{"formula": "Al2Se3 (aluminum selenide)", "sg": "R3", "case": "(0001) biaxial strain, ε = +0.75%", "xc": "DFT-PBEsol", "effective mass of electrons [mₑ]": 0.17}
{"formula": "Y2Ru2GeSi", "sg": "Pmn21", "xc": "PET-OMat-S (machine-learned potential)", "atomic volume [Å³/atom]": 18.4}
{"formula": "Hg3S2Se", "sg": "P3m1", "xc": "MACE-MPA-0 (machine-learned potential)", "single-crystal elastic constant C44 [GPa]": 11.57, "Poisson's ratio ν_H in the Hill approximation": 0.360, "speed of sound (longitudinal, polycrystalline) [km s⁻¹]": 2.940, "polycrystalline transverse sound velocity [km s⁻¹]": 1.375, "Debye temperature from elastic wave velocities [K]": 151.0}
{"formula": "ordered Ga0.5Al0.5As", "sg": "P3m1", "case": "+2% (0001) biaxial strain, out-of-plane dimension fixed", "xc": "HSE06@PBE", "theoretical bandgap [eV]": 1.12}
{"formula": "WMoS4", "sg": "P-6m2", "xc": "r2SCAN+rVV10", "atomic volume [Å³/atom]": 18.1}
{"formula": "SrAl2SnO6", "sg": "I-42m", "xc": "DFT-r2SCAN", "atomic volume [Å³/atom]": 10.3}
{"formula": "HfZr2TiO8", "sg": "Cmm2", "case": "+0.8% biaxial strain in the (001) plane", "xc": "PET-MAD-S 1.6+D3(BJ) (machine-learned potential)", "E_strain [meV atom⁻¹]": 1.723, "average in-plane stress (tensile positive) [GPa]": 2.823}
{"formula": "RuAsP", "sg": "Pmn21", "case": "uniaxial [001] strain of -1.5%", "measured": "unstrained RuAsP (loellingite, Pnnm): density = 7.41 g/cm³ (298 K)", "xc": "DFT-PBE", "unit-cell parameter a [Å]": 2.954, "b lattice parameter [Å]": 5.350, "c-axis lattice parameter [Å]": 5.993, "density ρ [g/cm3]": 7.257, "mean nearest-neighbour distance [Å]": 2.346, "minimum first-shell coordination distance d_min of Ru [Å]": 2.327}
{"formula": "Gd2YO2", "sg": "I4/mmm", "xc": "DFT-PBE", "net magnetic moment μ [μB/atom]": 2.88}
{"formula": "CdZnSSe", "sg": "P3m1", "case": "uniaxial [0001] strain of +1.2%", "xc": "Stillinger-Weber (force field)", "minimum optical phonon frequency ω_min at the Γ point (imaginary modes negative) [cm^-1]": 93.32}
{"formula": "Ge4SSe3", "sg": "Pm", "xc": "DFT (LDA)", "effective mass of electrons [mₑ]": 0.24}
{"formula": "Li2ZnO2", "sg": "P21/c", "xc": "MACE-MPA-0 (machine-learned potential)", "atomic volume [Å³/atom]": 11.0}